| compound | symmetry | case | functional | remark | result |
|---|---|---|---|---|---|
| K2ZnGeS4 | I-42m | - | HSE06 hybrid DFT | - | volume per atom 24 Å3/atom |
| MnCoSi4 | I41/acd | (114) facet, no spin | r2SCAN meta-GGA | - | specific surface energy 2.1 J m⁻² |
| Mg2MnF6 | P-31m | temperature: 300 | Boltzmann equation in r2SCAN+U | - | mean relative phonon linewidth at room temperature (BTE, r2SCAN+U) 1.66 %; κ_C/(κ_P + κ_C) at room temperature (r2SCAN+U phonon BTE) 5.01 % |
| Zr3Te2I6 | P-3m1 | - | r2SCAN+rVV10 | - | G-modulus 14 GPa; Young modulus 36 GPa |
| K5O | Pmmn | (001) surface | r2SCAN meta-GGA | - | work function φ 2.3 eV |
| rutile RhO2 | - | - | r2SCAN meta-GGA | the magnetic order is undecided | maximum local moment m_max 0.32 Bohr magnetons; net magnetization 0.26 T; absolute DOS spin polarization at E_F 21 %; E(lowest non-FM order) − E(FM) 0.0 meV per magnetic atom |
| MgZnTe2 | R3m | - | r2SCAN+rVV10 | - | ρ 4.67 g cm⁻³; E_compound − E_competing phases 19 meV/atom; energy of cohesion 2.89 eV per atom |
| KNiGa4As2 | R-3m | - | DFT (PBEsol) | - | bulk modulus B_0 55 GPa |